Computed values

According to r²SCAN+rVV10, MnRuIrGe (space group F-43m) has a heat of formation of -0.38 eV per atom.
According to HLE17, Ga6AsN5 (space group P31m) has a conduction-band effective mass of 0.15 m_e.
According to r2SCAN, Cd substituting for Cu in Cu2GeTe3 (space group Imm2) (10% Cd) has an average DOS within approximately ±0.4 eV of the Fermi level of 0.198 states/eV per atom.
At the HSE06 level, a neutral vacancy on the Mg sublattice (V(Mg)) in RbMg4Sb3 (space group P4/mmm) (32-atom cell, μ_i = μ_i(pure element)) (remark: doubtful: it includes the strain energy of another functional's geometry) shows an E_form of 2.66 eV.